Simulation summary

germanium difluoride (GeF2) (C2/c, No. 15) was studied in r²SCAN+rVV10, where its DOS effective mass md* of the conduction band equals 1.2 m_0, its effective density of states in the conduction band at 300 K equals 3.1e+19 per cm³, its E_CB2 − E_CB1 equals 0.46 eV, its hole eff. mass equals 1.5 m_0, its valence-band density-of-states effective mass equals 2.4 m_0 and its Nv at 300 K equals 9.2e+19 per cm³.